DFT results

At the DFT-r2SCAN level, K2TaPN4 in I-4, #82 shows an energy separation ΔE to the next valence band of 0.00 eV.
At the r2SCAN+rVV10 level, Cs2TiI2Cl4 in I4/mmm shows an energy separation ΔE to the next valence band of 0.00 eV.
At the DFT-r2SCAN level, Rb3TlTe2O8 in P-3m1 shows an energy separation ΔE to the next valence band of 0.81 eV.
According to r2SCAN+rVV10, CdSn2F6·6H2O in P-1, #2 has an energy separation ΔE to the next valence band of 0.30 eV.